Calculated properties

Task: estimate the r²SCAN+rVV10 result for monoclinic As<sub>4</sub>BiCd<sub>4</sub>Na [P2/m].
Answer: calculated lowest direct bandgap 0.21 eV

Task: estimate the r2SCAN result for trigonal Ca<sub>3</sub>Se<sub>2</sub>Te [P-3m1].
Answer: calculated lowest direct bandgap 2.77 eV

Q: What does HSE06 give for monoclinic Bi<sub>6</sub>Ca<sub>5</sub>Cl<sub>6</sub>NiO<sub>12</sub> [Pm]?
A: The calculated lowest direct bandgap is 3.74 eV.

Task: estimate the r²SCAN+U+rVV10 result for BiNi2TiO6 [R3].
Answer: calculated lowest direct bandgap 0.28 eV

Task: estimate the HSE06 result for orthorhombic Al<sub>2</sub>BeMnO<sub>6</sub> [Pna2<sub>1</sub>].
Answer: calculated lowest direct bandgap 3.96 eV, density 4.21 g/cm3 and energy above the lowest-energy combination of other phases -2 meV per atom

Q: What does HSE06 give for triclinic CdCl<sub>3</sub>I<sub>2</sub> [P-1]?
A: The calculated lowest direct bandgap is 1.75 eV and the calculated E<sub>g</sub> (with SOC) is 1.63 eV.

Q: What does r2SCAN give for monoclinic GaS<sub>3</sub>Sr [C2]?
A: The calculated lowest direct bandgap is 1.85 eV.

Q: What does r²SCAN+rVV10 give for trigonal AgAsMoS [P-3m1]?
A: The calculated lowest direct bandgap is 0.81 eV.

Q: What does r2SCAN give for hexagonal MgO<sub>4</sub>Y<sub>2</sub> [P6<sub>3</sub>/mmc]?
A: The calculated lowest direct bandgap is 4.60 eV.

Q: What does r²SCANh give for YCoHfN3 [R3m]?
A: The calculated lowest direct bandgap is 1.54 eV and the density is 8.08 g/cm3.

Q: What does HSE06 give for orthorhombic NNiSr [Cmcm]?
A: The calculated lowest direct bandgap is 1.00 eV.

Task: estimate the HSE06 result for Fe3IrO6 [Ia-3].
Answer: calculated lowest direct bandgap 2.02 eV

Task: estimate the r²SCAN+rVV10 result for triclinic BiO<sub>5</sub>Y<sub>2</sub> [P-1].
Answer: calculated lowest direct bandgap 1.21 eV

Task: estimate the r²SCAN+rVV10 result for FeGeS2 [P21/m].
Answer: calculated lowest direct bandgap 0.35 eV

Q: What does r2SCAN give for monoclinic Ca<sub>3</sub>MoO<sub>5</sub> [C2/m]?
A: The calculated lowest direct bandgap is 0.80 eV.

Q: What does r²SCAN+rVV10 give for trigonal GePb<sub>3</sub>Sn<sub>2</sub>Te<sub>6</sub> [P3m1] (spin polarisation off)?
A: The calculated lowest direct bandgap is 0.62 eV.